DFT results

- SnGeO2 in No. 8: LDA m_h* (harmonic average over directions) 1.020 m_0
- Cs2SnI6 in No. 225: PBE (remark: doubtful: the gap is so narrow that the bands may be inverted) m_h* (harmonic average over directions) 0.907 m_0
- La3YO6 in P3m1, +1% biaxial strain in the (0001) plane: AM05 (remark: doubtful) m_h* (harmonic average over directions) 2.123 m_0
- InSc3O6 in No. 8: PBEsol m_h* (harmonic average over directions) 2.598 m_0
- SrCaHf2O6 in No. 121: PBEsol m_h* (harmonic average over directions) 0.934 m_0
- Pb2ScSbO6 in No. 38: r2SCAN m_h* (harmonic average over directions) 0.669 m_0
- SrTiO3 in No. 194, biaxially strained by +1.2% in the (0001) plane: PBE m_h* (harmonic average over directions) 1.454 m_0
- GeSi2N4 in No. 11, biaxially strained by +3% in the (001) plane: GLLB-SC m_h* (harmonic average over directions) 1.211 m_0
- Sc2AlGaO6 in No. 146, under biaxial strain of +3.6% in the (0001) plane, other dimensions fixed: LDA m_h* (harmonic average over directions) 0.917 m_0
- Rb3Ge3Br2ClI6 in No. 8, biaxially strained by +1.5% in the (001) plane: PBE m_h* (harmonic average over directions) 0.045 m_0
- GeSc2Se2Te2 in No. 119, biaxially strained by +1% in the (001) plane: PBEsol (remark: doubtful: the gap is so narrow that the bands may be inverted) m_h* (harmonic average over directions) 0.266 m_0
- Al6AsSb5 in Cm: SCAN m_h* (harmonic average over directions) 0.206 m_0
- ScBi2FeO6 in No. 146, biaxially strained by -2% in the (0001) plane: PBE+U m_h* (harmonic average over directions) 1.869 m_0, largest single-site spin moment (m_max) 4.244 μ_B
- WMo3S8 in No. 44, +0.75% [100] uniaxial strain: PBE+D3(BJ) m_h* (harmonic average over directions) 0.696 m_0, elastic strain energy 0.608 meV/atom, σ_uniaxial (tensile > 0) 1.626 GPa
- BaSrTi2O6 in No. 160, biaxially strained by -1% in the (0001) plane: PBEsol+U (remark: doubtful) m_h* (harmonic average over directions) 1.129 m_0
- CsBaI3 in No. 62, -1.5% [001] uniaxial strain: r2SCAN m_h* (harmonic average over directions) 1.142 m_0, elastic strain energy 0.288 meV/atom, σ_uniaxial (tensile > 0) -0.102 GPa
- Ga2AlP2As in No. 156: PBE m_h* (harmonic average over directions) 0.178 m_0, G_Hill 46.49 GPa, Hill-averaged Young's modulus 115.2 GPa, elastic stiffness constant C11 143.7 GPa, elastic stiffness constant C12 42.69 GPa
- In2GaYN4 in No. 82: mBJ m_h* (harmonic average over directions) 2.815 m_0
- rock salt LiBr: LDA m_h* (harmonic average over directions) 0.942 m_0
- Cd5Se2Te3 in No. 119: r2SCAN+rVV10 m_h* (harmonic average over directions) 0.211 m_0
- MgZn2O3 in Cmc21, +1% biaxial strain in the (010) plane: PBE (remark: doubtful) m_h* (harmonic average over directions) 0.798 m_0
- Na5AgF6 in P2/m, +0.8% uniaxial strain along [100]: LDA (remark: doubtful) m_h* (harmonic average over directions) 8.755 m_0
- SnGeSi2O8 in No. 143, pressure: 4 GPa: PBE (remark: doubtful) m_h* (harmonic average over directions) 2.122 m_0
- sillimanite (Al2SiO5): rSCAN m_h* (harmonic average over directions) 2.507 m_0
- BaZrSi3O9 in No. 188, keeping the BaTiSi3O9 lattice: PBE m_h* (harmonic average over directions) 2.901 m_0
- Be2YN2Cl in No. 187, biaxially strained by -0.8% in the (0001) plane: GLLB-SC (remark: doubtful) m_h* (harmonic average over directions) 1.166 m_0
- La4Y2O9 in C2/m, -2.25% biaxial strain in the (001) plane: PBEsol m_h* (harmonic average over directions) 1.507 m_0, elastic strain energy 12.61 meV/atom, mean in-plane normal stress in the tension-positive convention -5.914 GPa
- CsLaMoO5 in No. 129: r2SCAN (remark: doubtful) m_h* (harmonic average over directions) 2.815 m_0
- SrSnTi2O6 in P4mm: PW91 (remark: doubtful) m_h* (harmonic average over directions) 0.754 m_0
- W2MoO9 in P-3m1, +1.6% uniaxial strain along [0001]: r2SCAN (remark: doubtful) m_h* (harmonic average over directions) 1.685 m_0
- Ga5AlAs6 in No. 8: PBE m_h* (harmonic average over directions) 0.065 m_0
- MgScYO4 in Aem2, at 12 GPa: r2SCAN (remark: doubtful) m_h* (harmonic average over directions) 2.206 m_0